LDA predicts that Ni$_{2}$PdPtSi$_{4}$ in Pm has a DOS within ~0.4 eV of E$_{F}$ of 0.314 states/eV per atom.

r²SCAN predicts that the (010) surface of Ca2Zn3Al in Cm (4.5 Å film) has a workfunction of 3.20 eV.

HSE06@PBE predicts that a (10$\bar{1}$0)-oriented wurtzite CdSe surface in P6$_{3}$mc (3.7 Å film) has a calculated E$_{g}$ (direct) of 2.525 eV. In experiments on bulk CdSe (hexagonal, P63mc), the band gap is 1.7 eV.

HSE06 predicts that a (110)-oriented AuHfPd$_{2}$ surface in P4/mmm (9.7 Å film) has a DOS within ~0.2 eV of E$_{F}$ of 0.341 states/eV per atom.

TASK gives a (100)-oriented AlAs$_{3}$B$_{2}$ surface in I$\bar{4}$m2 (8.9 Å film) (remark: doubtful) a workfunction of 4.53 eV.

HSE06 gives a (11$\bar{2}$0)-oriented CdS$_{2}$TeZn$_{2}$ surface in P3m1 (10.2 Å film) an electron affinity χ of 3.65 eV.

vdW-DF3-opt1 gives a S atom occupying a Te lattice site (next to 3 As) in As$_{2}$Sn$_{2}$Te$_{5}$ in P$\bar{3}$m1 (1 in 20) (remark: doubtful: it includes the strain energy of another functional's geometry) a substitution energy E$_{sub}$ of -0.02 eV.

PBEsol+D3(BJ) gives the neutral Zn vacancy (site 2 of 2) in Cd$_{2}$S$_{3}$Zn in Cm (36-atom cell, from the pure elements) (remark: doubtful: it includes the strain energy of another functional's geometry) a formation enthalpy of 4.21 eV.